DFT results

formula	symmetry	system	method	remark	result
a-InZnO (In:Zn = 1:3)	-	Zn atom (bonded to 4 O; 3.05 Å from the defect) at interstitial H (charge +1; as a hydroxyl; nearest metals Zn at 2.4 Å, Zn at 2.5 Å, Zn at 2.7 Å, In at 2.8 Å and Zn at 3.0 Å)	HSE06 on r²SCAN geometries	such values missed their lab check; a learned potential made the glass	⁶⁷Zn quadrupole coupling C_Q (eQV_zz/h) -16.5 MHz
hexagonal Be	P6_3/mmc, No. 194	stretched along [0001], otherwise unconstrained	DFT-PBEsol	-	true stress σ at a tensile strain of 1% 3.76 GPa; true stress σ at a tensile strain of 2.5% 9.14 GPa; true stress σ at a tensile strain of 5% 16.8 GPa; true stress σ at a tensile strain of 7.5% 20.6 GPa; true stress σ at a tensile strain of 10% 22.5 GPa; true stress σ at a tensile strain of 12.5% 23.5 GPa
gaseous Cd2(C12H28NP2Se2)2(Me)2 in the saturated vapor over solid Cd2(C12H28NP2Se2)2(Me)2 (C12H28NP2Se2 has SMILES CC(C)P(=[Se])(N=P([Se-])(C(C)C)C(C)C)C(C)C)	-	molecular solid crystallizing in P-1, primitive cell containing 1 formula unit	r²SCAN+rVV10//rev-vdW-DF2	the same calculation in rev-vdW-DF2 missed its lab check on differences between like compounds; melting and decomposition are ignored	vapor mole fraction y_i at P_sat = 1 Torr 1.6e-07
TaSi2	P6222	Fe migration by the vacancy mechanism, on Ta's site, paired with a vacancy of Ta, rich limits set by the pure elements or spontaneous vacancies, ignoring other compounds	optB86b-vdW on r²SCAN geometries	the same calculation in r2SCAN missed its lab check; an upper bound; a lower path may be missing; diffusion in real samples may be far faster	activation energy for diffusion including vacancy formation in the tantalum-rich limit 8.09 eV; activation energy for diffusion including vacancy formation in the silicon-rich limit 6.73 eV
the gas-phase ligand exchange Rh(acac)(cod) + AlCl3 → Rh(cod)Cl + Al(acac)Cl2	-	acac: acetylacetonate, cod: 1,5-cyclooctadiene	PBE0-D3(BJ)//ωB97X-D3(BJ)	not checked against measurements	Δ_rH(298 K) -91.2 kJ mol⁻¹
trigonal PtSe2	P-3m1, No. 164	mode I cleavage on (0001), 1T polytype	r²SCAN+rVV10	this method missed its lab check; leaves out plastic flow and lattice trapping	ideally brittle (Griffith) mode I toughness, minimised over crack front orientation 0.106 MPa m^0.5; Griffith K_Ic for the toughest crack-front direction 0.107 MPa m^0.5
the aqueous cleavage of the Si-N bond of Si(OH)3-NHSi(NH2)3 (a cluster model of silicon nitride) by H3PO4	-	3 further explicit waters, etchant at 1 mol/L, associative path	LC-ωPBE-D3(BJ)/SMD//B3LYP-D4	this method missed its lab check; in ωB97M-V/SMD it lies below a neighboring minimum, so is no barrier from that side	relative free energy of TS2 at 25 °C (Si-N cleavage, separated reactants taken as zero) -8.2 kJ mol⁻¹
reaction Cu(hfac)(vtms)* → Cu(hfac)* + vtms* on Al-terminated θ-CuAl2(001) precovered with 21.9 Cu per nm²	-	1.83 nm² cell, hfac: hexafluoroacetylacetonate, vtms: vinyltrimethylsilane, SiC5H12	rev-vdW-DF2	this method missed its lab check on clean surfaces' barriers; the surface itself rearranges; counts from the reactant's rearranged layer; the layer is metastable; it binds differently on the clean surface; the clean surface's value is doubtful	ΔE_TS relative to the clean surface (gas-phase reference for both) 0.43 eV
chlorine-passivated Si(100)-2×1 surface with a single Cl on every dimer atom	-	N atom (in C6H18AlN3; bonded to 2 C and Al; one of 2 alike) of reacted Al(NMe2)3 (turned into C6H18AlClN3 (with Cl from the slab, on Si)), θ = 0.85 nm⁻²	r²SCAN ΔSCF on r²SCAN+rVV10 geometries	its lab check passed, but had no case like this; other products may be lower	binding energy E_b of the nitrogen 1s level with respect to the vacuum level of the surface without adsorbates (calibrated to one measured line) 402.24 eV
ScF3(100) surface at its five-coordinated site	-	reaction Sc* + 3 F* + 3 NH3(g) → Sc vacancy + Sc(NH2)3(g) + 3 HF(g) at a top Sc atom (originally bonded to 5 F), surface area of 1.62 nm² per cell	ωB97M-V//r²SCAN+rVV10	r2SCAN+rVV10 missed its lab check on which materials etch; includes a rearrangement of the surface; the vacancy's form may be peculiar to r2SCAN+rVV10	ΔE_rxn per atom removed (overall reaction) 9.49 eV
substitutional B on the Si sublattice with added H, close to the interface of SiO2 on Si(001) (model 2)	-	in the silicon, 8.0 Å away from interface 1	DFT (r2SCAN)	one site in one model; not checked against measurements	BE w.r.t. interstitial H at 7.0 Å into Si (BE > 0 if bound, E_F = E_VBM of Si) 0.84 eV; binding energy relative to interstitial H at a depth of 7.0 Å in the Si (positive if bound) with the Fermi level at Si midgap 0.84 eV; BE vs. interstitial H at depth 7.0 Å in Si (E_F at Si CB edge, positive = bound) 0.41 eV
HfS2 (P-3m1) with Nb on 4.17% of the Hf sites (6.2×10²⁰ cm⁻³)	-	bulk layered crystal, periodic array of neutral dopants, at the undoped r2SCAN+rVV10 lattice, site symmetry 2/m	r²SCAN+rVV10	not checked against measurements; another form is close in energy, and other methods may prefer it	average linear lattice strain if the cell were allowed to relax -0.123 %; strain along the c axis if the cell were allowed to relax -0.009 %; basal-plane strain upon cell relaxation -0.180 %; dopant lattice expansion coefficient β = (Δa/a)/N -1.98 Å3; calculated ΔE_g from dopant-induced strain only -0.013 eV
a-InGaZnO (In:Ga:Zn = 3:2:1)	-	O atom (bonded to 3 In and 1 Ga; 2.80 Å from the defect) at an O vacancy with two H 2.1 and 4.1 Å away (charge +2; as one H on metal and a hydroxyl; the missing O was bonded to 1 In and 2 Ga; the metals nearest to the vacant site are Ga at 2.4 Å, In at 2.5 Å, Ga at 2.6 Å, In at 3.2 Å and In at 3.3 Å)	DFT (r2SCAN)	not checked against measurements; a learned potential made the glass; without the cell's charged background, about 0.2 eV higher per unit of positive charge; with the core hole its sign may differ	initial-state O 1s core-level binding energy shift relative to the O average in the defect-free film 0.49 eV; initial-state contribution to the O 1s binding energy shift, referenced to the same atom with no defect present 0.35 eV
bare Rh(111)	-	C atom (in a molecule with no bond to the surface; bonded to 3 H and C; one of 4 alike) of intact adsorbed SiH3(NiPr2), coverage 1.01 per nm²	r²SCAN ΔSCF on r²SCAN+rVV10 geometries	its lab check passed, but had no case like this; at best metastable, as a reacted form is lower	E_B(C 1s) (E_F = 0, calibrated to one experimental line) 284.01 eV
4H-SiC	P63mc	vanadium (V, which isn't a vacancy) on Si's site next to a vacancy of Si, 4H polytype, charge -1, spin 1, on the hexagonal site of Si and the quasi-cubic site of Si, about Cs symmetry, nucleus: V with 4 C at 1.77 to 2.01 Å, part of the defect, 3.1 Å from the atom with the most spin	r²SCAN on HSE06 geometries	-	integrated spin magnetization in the atom's Voronoi volume -0.059 electrons
CH3CH2I adsorbed on Ir(111) precovered with 2.5 Me-amd per nm²	-	1.61 nm² cell, Me-amd: N,N'-dimethylacetamidinate	rev-vdW-DF2	-	q_Bader(ads) 0.16 e; work function shift upon adsorption -0.16 eV; harmonic ν_max of the adsorbate 3048 cm⁻¹
a-InGaZnO (In:Ga:Zn = 1:3:2)	-	Ga atom (bonded to 4 O; 3.48 Å from the defect) at interstitial H (charge +1; as a hydroxyl; nearest metals Ga at 2.3 Å, Zn at 2.4 Å, Zn at 2.5 Å, Zn at 2.7 Å and Ga at 2.9 Å)	HSE06 on r²SCAN geometries	such values missed their lab check; a learned potential made the glass; includes a lasting rearrangement of the glass	C_Q(⁷¹Ga) 16.3 MHz
amorphous In-Zn oxide (In:Zn = 5:1)	-	O atom (neighbours In at 2.11 Å (which has 6 O), In at 2.11 Å (5 O), In at 2.22 Å (5 O), In at 2.46 Å (6 O)), defect-free, quenched sample 4, 1 eV broadening, energy scale calibrated to ZnO's measured peak	LAK with a full core hole on r²SCAN geometries	such values missed their lab check; a learned potential made the glass	oxygen K-edge XAS onset (0.25 Mb cross-section threshold) 531.32 eV; centroid energy of the O K-edge absorption spectrum between 528 and 548 eV 538.01 eV; position of the 1st of 3 absorption peaks at the O K edge 532.7 eV; energy of the 2nd of 3 peaks in the O K-edge XANES 540.1 eV; O K-edge absorption peak energy (3rd of 3 peaks) 545.7 eV
In in place of one Ti atom 5.1 Å below the Si/Ti-terminated TiSi(210) surface	-	axes b < c < a	BEEF-vdW on rescaled rev-vdW-DF2 geometries	the same calculation in rev-vdW-DF2 missed its lab check on pure metals	substitutional impurity formation energy (μ_In set by gaseous InH3 minus 3/2 H2, μ_Ti by bulk solid Ti) 2.14 eV
C diffusion along the Σ7 (21-30)[0001] symmetric tilt grain boundary in hcp Ru	-	-	DFT (r2SCAN)	this method missed its lab check	energy penalty for substitutional occupancy by C relative to its most stable state there 0.77 eV; excess energy of C on an interstitial site over the most favorable C configuration there 0.00 eV
Mg_5 on clean RuO2(110)	-	most stable flat-lying geometry	DFT-PBEsol	the slab's magnetism may be an artefact	minimum Mg-Mg interatomic distance in the cluster 2.83 Å; distance to the nearest surface O atom 1.97 Å; q_B(cluster) 6.87 e; m_s of the cluster (Hirshfeld, net) 0.0 Bohr magnetons; energy to detach the cluster from the support with its shape held frozen (positive if bound) 13.65 eV
cubic diamond (C)	-	defect pair of magnesium on a lattice site and beryllium on a lattice site, q = 0, S = 1, approx. C3v	hybrid DFT (HSE06)	-	spin population summed over all Be atoms 0.00 electrons; spin population summed over all C atoms 1.90 electrons; spin population summed over all Mg atoms 0.10 electrons
a-GaZnO (Ga:Zn = 1:1)	-	O atom (of those within 4 Å) whose 1s level changes most at an O vacancy (charge +2)	LAK with a full core hole on r²SCAN geometries	such values missed their lab check; a learned potential made the glass; most sites include a lasting rearrangement of the glass	averaged shift in the absorption threshold energy of the O K edge relative to the same atom without the defect, 5 sites bonded to 3 Ga 0.13 eV; shift in the O K-edge absorption threshold from that of the same atom with no defect, average of the 5 sites with bonds to 3 gallium and 1 zinc atoms 0.23 eV; shift in the O K-edge absorption threshold from that of the same atom with no defect, average of the 7 sites with bonds to 1 gallium and 2 zinc atoms -0.61 eV; ⟨ΔE_centroid⟩ (O K-edge XAS, same atom with defect minus without, mean over 36 sites) -0.05 eV; O K-edge absorption centroid shift relative to the same atom without the defect, minimum over 36 sites -0.56 eV; ΔE_centroid (O K-edge XAS, same atom with defect minus without, max over 36 sites) 0.59 eV
one Pd adatom on the clean monoclinic ZrO2(-111) surface	-	-	rev-vdW-DF2	the same calculation in r2SCAN+rVV10 missed its lab check on metal adatoms	atomic adsorption energy with respect to the isolated atom (negative means binding) -2.074 eV
GaP	-	defect pair of tellurium replacing phosphorus and cadmium replacing gallium, charge 0, atom: Te with 3 Ga at 2.60 Å and 1 Cd at 2.78 Å, part of the defect	PBEsol ΔSCF on r²SCAN geometries	such values missed their lab check, which had only other elements; one k-point can split like atoms by about 0.3 eV	Te 3d binding energy minus that of tellurium substituting for phosphorus in charge state +1 -0.54 eV
MFM capacitor of tetragonal (P4mm) PbZr0.5Ti0.5O3 (001) with its Rh-terminated RhAl(001) top and bottom electrodes shorted	-	16 cation planes thick, ending in (Zr,Ti)O2 below and PbO above, ordered alloy, CsCl-type RhAl strained to fit the film, abrupt single-domain model, polarized away from the top interface, planes counted from the interface that the polarization points away from	r²SCAN+rVV10	not checked against measurements; the electrode is strained by up to 5.2%	g(E_F) for cation layer 13 0.00038 per eV per cation; g(E_F) for cation layer 14 0.0089 per eV per cation; g(E_F) for cation layer 15 0.010 per eV per cation; g(E_F) for cation layer 16 0.16 per eV per cation
rutile MgF2	P42/mnm	Ir on Mg's site	DD-RSH-CAM	spin-orbit coupling matters here, and is left out; less sure for a partly filled d or f shell; a charge may not be stable; the host's gap may be too wide	E(−1/−2) - E_VBM 12.90 eV; E_CBM - E(−1/−2) 1.31 eV; E(−2/−3) - E_VBM 13.05 eV; E_CBM - E(−2/−3) 1.16 eV
a-InGaZnO (In:Ga:Zn = 4:1:1)	-	O atom (bonded to 1 In, 1 Ga and 2 Zn at 1.83 to 2.37 Å), defect-free, melt-quenched sample 5	DFT (r2SCAN)	such values missed their lab check; a learned potential made the glass	¹⁷O C_Q 3.51 MHz; quadrupolar asymmetry parameter η_Q 0.51
CoSi2	Fm-3m	Ga migration by the vacancy mechanism, on Si's site, paired with a vacancy of Si	PBEsol on r²SCAN geometries	not checked against measurements; a structure wasn't relaxed in its final electronic state	solute–vacancy binding energy (positive = attractive) 0.10 eV
cubic NTi	Fm-3m, No. 225	open step along [11-2] on the N-terminated (111) surface, step one layer high on the unreconstructed (7 11 9) vicinal surface (terrace width 13.4 Å), edge termination ranked second in PBEsol energy at midway μ, least-coordinated atom N, 2-fold, same composition as bulk and terraces	LDA on rescaled PBEsol geometries	the same calculation in r2SCAN+rVV10 missed its lab check; may include a rearrangement that the flat terrace's cell can't make; the unreconstructed terrace may be unstable against steps	ledge formation energy per edge repeat unit 1033 meV; step energy per unit length 201.6 meV/Å
transition state of the gas-phase ligand exchange Ru(CH2CHCH2)2(cod) + Al(CH3)3 → Ru(CH2CHCH2)(CH3)(cod) + Al(CH2CHCH2)(CH3)2	-	singlet path, step 1 of 2; cod: 1,5-cyclooctadiene	ωB97X-D3(BJ)	-	d(Al–C) for the bond formed by the reaction 2.31 Å; Al–C Mayer BO (bond made in the reaction) 0.80
ordered Hf0.5Zr0.5O2	P2_1, No. 4	interstitial iron atom, ordered alloy, chemical potentials referenced to the elemental phases	rev-vdW-DF2 with HSE06 band edges	a lower state may be missing; not checked against measurements	defect formation energy at mid-gap 3.21 eV; most stable charge state with the Fermi level at midgap 2 e